[r2SCAN+rVV10] Ba4Sb4Se11 (Pnnm, #58): electron mass (along c) = 1.2 m_e, electron mass (along a) = 1.7 m_e, electron mass (along b) = 3.6 m_e
[r2SCAN+rVV10] C3H4CdIN3S (P21/c): electron mass (at 8° from a) = 1.9 m_e, electron mass (at 8° from the normal to the ab plane) = 4.7 m_e, electron mass (along b) = 20 m_e
[r2SCAN+rVV10] PrYCl3 (C2/m, #12): electron mass (along b) = 1.0 m_e, electron mass (at 5° from c) = 1.8 m_e, electron mass (at 5° from the normal to the bc plane) = 11 m_e
[r2SCAN+U] Ba3Fe2TiO9 (P-3m1, #164): electron mass (in the ab plane) = 4.2 m_e, electron mass (along c) = 20 m_e
[DFT-r2SCAN] Sc3CrS6 (R-3, #148): electron mass (in the ab plane) = 1.2 m_e, electron mass (along c) = 1.5 m_e
[DFT-r2SCAN] double perovskite Ca2InSbO6: electron mass (along b) = 0.39 m_e, electron mass (at 11° from the normal to the ab plane) = 0.43 m_e, electron mass (at 11° from a) = 0.46 m_e
[DFT-r2SCAN] caesium lithium tungstate (CsLiWO4) (Cc, #9): electron mass (at 17° from c) = 0.59 m_e, electron mass (at 17° from the normal to the bc plane) = 0.61 m_e, electron mass (along b) = 0.62 m_e
[DFT-r2SCAN] CuMg(SO4)2 (P2_1/c, #14): electron mass (along c) = 6.9 m_e, electron mass (along b) = 9.1 m_e
[r2SCAN+rVV10] AgInSnSe4 (Imma, #74): electron mass (along a) = 0.079 m_e, electron mass (along c) = 0.091 m_e, electron mass (along b) = 0.11 m_e
[r2SCAN+rVV10] C14H10F6N2 (P-1, #2): electron mass (along b) = 4.7 m_e, electron mass (at 10° from the normal to the bc plane) = 21 m_e
[r2SCAN+rVV10] Rb8CmO6 (P-1, #2): electron mass (at 19° from [101]) = 6.8 m_e, electron mass (at 18° from [01−1]) = 15 m_e, electron mass (at 15° from [1−1−1]) = 18 m_e
[r2SCAN+rVV10] Rb2NaIrBr6 (P-3m1, #164): electron mass (in the ab plane) = 0.71 m_e, electron mass (along c) = 9.2 m_e
[DFT-r2SCAN] barium hexafluorotitanate (BaTiF6) (R-3, #148): electron mass (in the ab plane) = 40 m_e, electron mass (along c) = 24 m_e
[r2SCAN+rVV10] Cs2Ag2MgBr6 (R-3m): electron mass (in the ab plane) = 0.24 m_e, electron mass (along c) = 0.46 m_e
[r2SCAN+rVV10] C16H13NO5 (P-1): electron mass (along [1−11]) = 2.2 m_e, electron mass (at 16° from [11−1]) = 7.9 m_e, electron mass (at 19° from [011]) = 27 m_e
[DFT-r2SCAN] PrGdZn2As2O2 (P4mm, #99): electron mass (in the ab plane) = 0.20 m_e, electron mass (along c) = 1.1 m_e
[r2SCAN+rVV10] Cs3Ho2TmSe6 (C2/m, #12): electron mass (along b) = 0.42 m_e, electron mass (along a) = 0.42 m_e, electron mass (normal to the ab plane) = 0.54 m_e
[DFT-r2SCAN] Zn4SeS3 (R3m, #160): electron mass (in the ab plane) = 0.19 m_e, electron mass (along c) = 0.19 m_e
[r2SCAN+rVV10] Ba3Sb2S7 (C2/c, #15): electron mass (at 18° from c) = 0.89 m_e, electron mass (along b) = 1.2 m_e, electron mass (at 18° from the normal to the bc plane) = 3.3 m_e
[DFT-r2SCAN] Ca2AlTaO6 (C2/m, #12): electron mass (along b) = 0.71 m_e, electron mass (at 4° from c) = 1.1 m_e, electron mass (at 4° from the normal to the bc plane) = 3.9 m_e
[r2SCAN+rVV10] C4H6F4O2 (P2_1/c, #14): electron mass (at 19° from the normal to the ab plane) = 0.73 m_e, electron mass (along b) = 0.81 m_e, electron mass (at 19° from a) = 2.7 m_e
[DFT-r2SCAN] CsLiZnS2 (I-4m2, #119): electron mass (in the ab plane) = 0.27 m_e, electron mass (along c) = 0.42 m_e
[r2SCAN+rVV10] TlBa3US6 (R-3c): electron mass (in the ab plane) = 5.2 m_e, electron mass (along c) = 3.8 m_e
[DFT-r2SCAN] Ag2HgSF2 (Cmcm): electron mass (along a) = 0.37 m_e, electron mass (along b) = 0.43 m_e, electron mass (along c) = 0.56 m_e